{"compound": "indium(III) phosphide", "space_group": "F-43m", "system": "Li interstitial at the P-core 90° Shockley partial dislocation, Burgers vector 1/6⟨112⟩, line along ⟨110⟩, glide plane (111), core structure: glide set, with the double-period reconstruction, one defect per 16.7 Å of line", "method": "dielectric-dependent r²SCAN hybrid on r²SCAN geometries", "remark": "the same calculation in r2SCAN missed its lab check in Si; only the best place tried, as it's hardly bound or is repelled; includes the potential of a charged line, which depends on the cell", "binding energy to the dislocation (positive if they attract, charge +1) [eV]": -0.10}
{"compound": "a-InGaO (In:Ga = 1:2)", "system": "In atom (bonded to 6 O; 3.31 Å from the defect) at interstitial H (charge -1; as H on metal; nearest metals Ga at 1.7 Å, In at 1.9 Å, Ga at 3.0 Å, Ga at 3.3 Å and In at 3.3 Å)", "method": "DFT-r2SCAN", "remark": "not checked against measurements; a learned potential made the glass; usually not the lowest form at this charge; without the cell's charged background, about 0.2 eV higher per unit of positive charge; with the core hole its sign may differ", "initial-state In 1s binding-energy shift (relative to its element's mean in the defect-free film) [eV]": 0.46, "initial-state In 1s binding-energy shift (relative to the same atom without the defect) [eV]": 0.12}
{"compound": "anatase TiO2", "space_group": "I41/amd", "system": "vanadium (V, which isn't a vacancy) on Ti's site, charge 0, spin 1/2, about Cs symmetry", "method": "DFT-HSE06", "net spin on all the O atoms [electrons]": 0.00, "net spin on all the Ti atoms [electrons]": 0.03, "net spin on all the V atoms [electrons]": 0.97}
{"compound": "RhSi", "space_group": "Pnma", "system": "Ru migration by the interstitial mechanism, axes b < a < c", "method": "DFT-r2SCAN", "Bader charge of Ru (in the lowest state) [e]": -0.64, "magnetic moment of Ru (in the lowest state) [μB]": 0, "relaxation volume (in the lowest state) [Å³]": 19.8, "shortest Ru-Si distance (in the lowest state) [Å]": 2.38, "shortest Ru-Rh distance (in the lowest state) [Å]": 2.61}
{"compound": "the gas-phase addition W((CH3)3CN)2(N(CH3)2)2 + N2H4 → W((CH3)3CNH)((CH3)3CN)(N(CH3)2)2(NH2NH)", "method": "PW6B95-D3(BJ)//ωB97X-D3(BJ)", "remark": "not checked against measurements", "reaction enthalpy at 298 K [kJ/mol]": -9.3}
{"compound": "gaseous InEt2(hmds)", "system": "name: (bis(trimethylsilyl)amido)diethylindium (INCA-1)", "method": "binary-encounter-Bethe (BEB) theory on G0W0 levels//ωB97X-D3(BJ)", "remark": "not checked against measurements", "total electron-impact ionization cross section at 10 eV [Å²]": 0.581, "total electron-impact ionization cross section at 12 eV [Å²]": 2.14, "total electron-impact ionization cross section at 15 eV [Å²]": 7.05, "total electron-impact ionization cross section at 20 eV [Å²]": 17.9, "total electron-impact ionization cross section at 30 eV [Å²]": 32.7, "total electron-impact ionization cross section at 50 eV [Å²]": 44.1}
{"compound": "gallium(III) phosphide", "system": "Si_Ga–Si_Ga pair, charge +1, spin 1/2, about C2v symmetry, nucleus: P with 4 Ga at 2.34 to 2.36 Å, 5.9 Å from the atom with the most spin, mean of 2 alike", "method": "PBEsol on HSE06 geometries", "net spin on the atom (in its Voronoi cell) [electrons]": 0.022}
{"compound": "gaseous La(NCO)3", "system": "name: tris(isocyanato)lanthanum", "method": "CCSD(T)//ωB97X-D3(BJ)", "remark": "not checked against measurements", "vertical ionization energy [eV]": 10.63, "adiabatic ionization energy [eV]": 9.77, "vertical electron affinity [eV]": 1.56, "adiabatic electron affinity [eV]": 1.69, "anion vertical detachment energy [eV]": 1.91}